r²SCAN+rVV10 predicts that orthorhombic KZnNpSe3 in Cmcm, #63 has an effective DOS N_v (T = 300 K) of 5.5e+19 cm⁻³, a valence-band separation E_v1 − E_v2 within the VBM spin channel of 0.00 eV and a splitting between the highest spin-up and highest spin-down valence states of 1.78 eV.
r²SCAN+rVV10 predicts that triclinic C16H20Cl2CuN4O10 in P-1, #2 has an effective DOS N_v (T = 300 K) of 5.9e+20 cm⁻³, a valence-band separation E_v1 − E_v2 within the VBM spin channel of 0.65 eV and a splitting between the highest spin-up and highest spin-down valence states of 0.60 eV.
r2SCAN meta-GGA gives triclinic Tl2FePuO8 in P-1, #2 an effective DOS N_v (T = 300 K) of 2.6e+20 cm⁻³, a valence-band separation E_v1 − E_v2 within the VBM spin channel of 0.50 eV and a splitting between the highest spin-up and highest spin-down valence states of 0.42 eV.
r²SCAN+U predicts that Li2MnCl6 in P21/c has an effective DOS N_v (T = 300 K) of 1e+21 cm⁻³, a valence-band separation E_v1 − E_v2 within the VBM spin channel of 0.00 eV and a splitting between the highest spin-up and highest spin-down valence states of 0.01 eV.
r²SCAN+U gives Mn3Sn2V(PO4)6 in R3 an effective DOS N_v (T = 300 K) of 2.2e+20 cm⁻³, a valence-band separation E_v1 − E_v2 within the VBM spin channel of 0.21 eV and a splitting between the highest spin-up and highest spin-down valence states of 0.77 eV.
r²SCAN+U gives NiPtF6 in P-31c an effective DOS N_v (T = 300 K) of 4.2e+20 cm⁻³, a valence-band separation E_v1 − E_v2 within the VBM spin channel of 0.00 eV and a splitting between the highest spin-up and highest spin-down valence states of 0.09 eV.
r²SCAN+U predicts that monoclinic Mn5V4O12 in C2/c, #15 has an effective DOS N_v (T = 300 K) of 6.1e+20 cm⁻³, a valence-band separation E_v1 − E_v2 within the VBM spin channel of 0.00 eV and a splitting between the highest spin-up and highest spin-down valence states of 0.05 eV.
r²SCAN+U gives SrZn2MnF8 in I-4 an effective DOS N_v (T = 300 K) of 1.2e+21 cm⁻³, a valence-band separation E_v1 − E_v2 within the VBM spin channel of 0.06 eV and a splitting between the highest spin-up and highest spin-down valence states of 1.21 eV.
r²SCAN+rVV10 predicts that C14H12CuN2O8S2 in P-1 has an effective DOS N_v (T = 300 K) of 3.3e+20 cm⁻³, a valence-band separation E_v1 − E_v2 within the VBM spin channel of 0.01 eV and a splitting between the highest spin-up and highest spin-down valence states of 0.11 eV.
r2SCAN meta-GGA gives monoclinic Na3Mn2USe6 in C2/m, #12 an effective DOS N_v (T = 300 K) of 4.1e+19 cm⁻³, a valence-band separation E_v1 − E_v2 within the VBM spin channel of 0.13 eV and a splitting between the highest spin-up and highest spin-down valence states of 1.04 eV.
r²SCAN+rVV10 gives triclinic C12H10Eu2O16 in P-1, #2 an effective DOS N_v (T = 300 K) of 2.2e+20 cm⁻³, a valence-band separation E_v1 − E_v2 within the VBM spin channel of 0.05 eV and a splitting between the highest spin-up and highest spin-down valence states of 0.07 eV.
r²SCAN+U predicts that monoclinic Sr2Mn(PO4)(P2O7) in P21/c, #14 has an effective DOS N_v (T = 300 K) of 2.2e+20 cm⁻³, a valence-band separation E_v1 − E_v2 within the VBM spin channel of 0.00 eV and a splitting between the highest spin-up and highest spin-down valence states of 0.41 eV.